Simulation summary

CrTi2Se6 in C2/m
functional: r²SCAN+rVV10
shear elastic modulus: 16.3 GPa
elastic modulus: 42.5 GPa
Poisson coefficient: 0.30
ρ: 5.20 g/cc
hydrostatic bulk modulus: 30.6 GPa
universal elastic anisotropy (A<sub>U</sub>): 5.6

tetragonal Rh<sub>2</sub>GaB<sub>2</sub> in I4/mmm, #139
functional: DFT-r2SCAN
shear elastic modulus: 81.8 GPa
elastic modulus: 219 GPa
Poisson coefficient: 0.34
ρ: 8.91 g/cc
hydrostatic bulk modulus: 225 GPa
universal elastic anisotropy (A<sub>U</sub>): 0.58

CeAsO3 in P21/m
functional: r²SCAN+U
shear elastic modulus: 39.1 GPa
elastic modulus: 105 GPa
Poisson coefficient: 0.34
ρ: 6.30 g/cc
hydrostatic bulk modulus: 107 GPa
universal elastic anisotropy (A<sub>U</sub>): 3.1

rutile-type VF<sub>2</sub>
functional: r²SCAN+U
shear elastic modulus: 29.4 GPa
elastic modulus: 80.8 GPa
Poisson coefficient: 0.37
ρ: 3.94 g/cc
hydrostatic bulk modulus: 105 GPa
universal elastic anisotropy (A<sub>U</sub>): 5.2
measured: density = 3960 kg/m³ (tetragonal)

rhombohedral Y<sub>8</sub>InSb<sub>3</sub>Te<sub>4</sub> in R-3m, #166
functional: r²SCAN+rVV10
shear elastic modulus: 37.2 GPa
elastic modulus: 93.1 GPa
Poisson coefficient: 0.25
ρ: 5.99 g/cc
hydrostatic bulk modulus: 62.1 GPa
universal elastic anisotropy (A<sub>U</sub>): 1.3

tetragonal Zr<sub>4</sub>NiSi in I422, #97
functional: DFT-r2SCAN
shear elastic modulus: 33.9 GPa
elastic modulus: 93.1 GPa
Poisson coefficient: 0.37
ρ: 6.61 g/cc
hydrostatic bulk modulus: 120 GPa
universal elastic anisotropy (A<sub>U</sub>): 1.3

monoclinic La<sub>2</sub>Mo<sub>2</sub>Si<sub>2</sub>C in C2/m, #12
functional: DFT-r2SCAN
shear elastic modulus: 61.1 GPa
elastic modulus: 155 GPa
Poisson coefficient: 0.27
ρ: 6.53 g/cc
hydrostatic bulk modulus: 111 GPa
universal elastic anisotropy (A<sub>U</sub>): 0.63

tetragonal CaZr(AsO<sub>4</sub>)<sub>2</sub> in I-4m2, #119
functional: DFT-r2SCAN
shear elastic modulus: 66.1 GPa
elastic modulus: 173 GPa
Poisson coefficient: 0.31
ρ: 4.58 g/cc
hydrostatic bulk modulus: 143 GPa
universal elastic anisotropy (A<sub>U</sub>): 1.7

cubic Fe<sub>2</sub>MnSi in Fm-3m, #225
functional: DFT-r2SCAN
shear elastic modulus: 138 GPa
elastic modulus: 344 GPa
Poisson coefficient: 0.24
ρ: 7.49 g/cc
hydrostatic bulk modulus: 223 GPa
universal elastic anisotropy (A<sub>U</sub>): 0.74

orthorhombic Sc<sub>2</sub>MgIr<sub>2</sub> in Immm, #71
functional: DFT-r2SCAN
shear elastic modulus: 27.3 GPa
elastic modulus: 76.5 GPa
Poisson coefficient: 0.40
ρ: 9.08 g/cc
hydrostatic bulk modulus: 126 GPa
universal elastic anisotropy (A<sub>U</sub>): 8.0

tetragonal ScTi<sub>2</sub>Cu<sub>4</sub> in I4/mmm, #139
functional: DFT-r2SCAN
shear elastic modulus: 56.8 GPa
elastic modulus: 149 GPa
Poisson coefficient: 0.31
ρ: 6.51 g/cc
hydrostatic bulk modulus: 131 GPa
universal elastic anisotropy (A<sub>U</sub>): 1.2

tetragonal CaRh<sub>2</sub>Sn<sub>2</sub> in P4/nmm, #129
functional: DFT-r2SCAN
shear elastic modulus: 24.9 GPa
elastic modulus: 69.3 GPa
Poisson coefficient: 0.39
ρ: 7.54 g/cc
hydrostatic bulk modulus: 105 GPa
universal elastic anisotropy (A<sub>U</sub>): 0.29

TaPt3 in Pmmn
functional: DFT-r2SCAN
shear elastic modulus: 96.7 GPa
elastic modulus: 261 GPa
Poisson coefficient: 0.35
ρ: 20.4 g/cc
hydrostatic bulk modulus: 284 GPa
universal elastic anisotropy (A<sub>U</sub>): 0.71

SrTiPd2 in P4/mmm
functional: DFT-r2SCAN
shear elastic modulus: 31.7 GPa
elastic modulus: 84.7 GPa
Poisson coefficient: 0.33
ρ: 7.22 g/cc
hydrostatic bulk modulus: 85.3 GPa
universal elastic anisotropy (A<sub>U</sub>): 0.19

trigonal HfNbGaC in P-3m1, #164
functional: DFT-r2SCAN
shear elastic modulus: 115 GPa
elastic modulus: 280 GPa
Poisson coefficient: 0.22
ρ: 9.58 g/cc
hydrostatic bulk modulus: 167 GPa
universal elastic anisotropy (A<sub>U</sub>): 0.04

monoclinic ZnIn<sub>2</sub>Se<sub>2</sub>S<sub>2</sub> in C2, #5
functional: r²SCAN+rVV10
shear elastic modulus: 20.5 GPa
elastic modulus: 52.6 GPa
Poisson coefficient: 0.28
ρ: 4.86 g/cc
hydrostatic bulk modulus: 39.9 GPa
universal elastic anisotropy (A<sub>U</sub>): 1.3

Cu2Si in Immm
functional: DFT-r2SCAN
shear elastic modulus: 51.1 GPa
elastic modulus: 138 GPa
Poisson coefficient: 0.35
ρ: 7.20 g/cc
hydrostatic bulk modulus: 147 GPa
universal elastic anisotropy (A<sub>U</sub>): 1.3

triclinic C<sub>24</sub>H<sub>18</sub>CuN<sub>8</sub>O<sub>2</sub> in P-1, #2
functional: r²SCAN+rVV10
shear elastic modulus: 7.8 GPa
elastic modulus: 20.3 GPa
Poisson coefficient: 0.30
ρ: 1.71 g/cc
hydrostatic bulk modulus: 15.5 GPa
universal elastic anisotropy (A<sub>U</sub>): 3.3

tetragonal Zr<sub>12</sub>CuAl<sub>3</sub> in P4/mmm, #123
functional: DFT-r2SCAN
shear elastic modulus: 48.5 GPa
elastic modulus: 125 GPa
Poisson coefficient: 0.29
ρ: 6.21 g/cc
hydrostatic bulk modulus: 101 GPa
universal elastic anisotropy (A<sub>U</sub>): 0.36

monoclinic Zr<sub>2</sub>NiGeSi in C2/m, #12
functional: DFT-r2SCAN
shear elastic modulus: 87.9 GPa
elastic modulus: 222 GPa
Poisson coefficient: 0.26
ρ: 6.90 g/cc
hydrostatic bulk modulus: 157 GPa
universal elastic anisotropy (A<sub>U</sub>): 0.36

trigonal CaRhRuO<sub>6</sub> in P-31c, #163
functional: DFT-r2SCAN
shear elastic modulus: 44.8 GPa
elastic modulus: 118 GPa
Poisson coefficient: 0.32
ρ: 4.98 g/cc
hydrostatic bulk modulus: 92.8 GPa
universal elastic anisotropy (A<sub>U</sub>): 0.91

monoclinic Pd<sub>8</sub>CuSi<sub>2</sub> in C2/m, #12
functional: DFT-r2SCAN
shear elastic modulus: 39.6 GPa
elastic modulus: 110 GPa
Poisson coefficient: 0.39
ρ: 10.2 g/cc
hydrostatic bulk modulus: 160 GPa
universal elastic anisotropy (A<sub>U</sub>): 1.5

double perovskite BaLaMn<sub>2</sub>O<sub>6</sub>
functional: r²SCAN+U
shear elastic modulus: 104 GPa
elastic modulus: 260 GPa
Poisson coefficient: 0.25
ρ: 6.69 g/cc
hydrostatic bulk modulus: 174 GPa
universal elastic anisotropy (A<sub>U</sub>): 0.11

orthorhombic V<sub>2</sub>RhPd<sub>3</sub> in Pmm2, #25
functional: DFT-r2SCAN
shear elastic modulus: 77.7 GPa
elastic modulus: 205 GPa
Poisson coefficient: 0.32
ρ: 10.2 g/cc
hydrostatic bulk modulus: 191 GPa
universal elastic anisotropy (A<sub>U</sub>): 1.5

tetragonal Y<sub>5</sub>AsTe<sub>4</sub> in I4/mmm, #139
functional: r²SCAN+rVV10
shear elastic modulus: 36.4 GPa
elastic modulus: 92.5 GPa
Poisson coefficient: 0.27
ρ: 6.09 g/cc
hydrostatic bulk modulus: 66.6 GPa
universal elastic anisotropy (A<sub>U</sub>): 1.2

monoclinic Pt<sub>2</sub>SnGe<sub>2</sub> in C2/m, #12
functional: DFT-r2SCAN
shear elastic modulus: 43.7 GPa
elastic modulus: 117 GPa
Poisson coefficient: 0.34
ρ: 11.5 g/cc
hydrostatic bulk modulus: 123 GPa
universal elastic anisotropy (A<sub>U</sub>): 1.9

MgPd3 in I4/mmm
functional: DFT-r2SCAN
shear elastic modulus: 46.8 GPa
elastic modulus: 126 GPa
Poisson coefficient: 0.35
ρ: 9.36 g/cc
hydrostatic bulk modulus: 143 GPa
universal elastic anisotropy (A<sub>U</sub>): 1.6

triclinic Ti<sub>8</sub>GeSi<sub>7</sub> in P-1, #2
functional: DFT-r2SCAN
shear elastic modulus: 102 GPa
elastic modulus: 250 GPa
Poisson coefficient: 0.23
ρ: 4.55 g/cc
hydrostatic bulk modulus: 152 GPa
universal elastic anisotropy (A<sub>U</sub>): 0.35

tetragonal Ru<sub>5</sub>Pt<sub>4</sub> in I4/mmm, #139
functional: DFT-r2SCAN
shear elastic modulus: 170 GPa
elastic modulus: 430 GPa
Poisson coefficient: 0.26
ρ: 16.6 g/cc
hydrostatic bulk modulus: 304 GPa
universal elastic anisotropy (A<sub>U</sub>): 0.11

ScCuAu in I4mm
functional: DFT-r2SCAN
shear elastic modulus: 48.5 GPa
elastic modulus: 129 GPa
Poisson coefficient: 0.33
ρ: 10.2 g/cc
hydrostatic bulk modulus: 122 GPa
universal elastic anisotropy (A<sub>U</sub>): 1.3

monoclinic Ca<sub>4</sub>InAl in C2/c, #15
functional: DFT-r2SCAN
shear elastic modulus: 14.2 GPa
elastic modulus: 36.3 GPa
Poisson coefficient: 0.28
ρ: 2.59 g/cc
hydrostatic bulk modulus: 26.4 GPa
universal elastic anisotropy (A<sub>U</sub>): 2.9

K6Na3GaSb4 in P63/mmc
functional: r²SCAN+rVV10
shear elastic modulus: 12.4 GPa
elastic modulus: 30.8 GPa
Poisson coefficient: 0.24
ρ: 3.10 g/cc
hydrostatic bulk modulus: 19.9 GPa
universal elastic anisotropy (A<sub>U</sub>): 0.07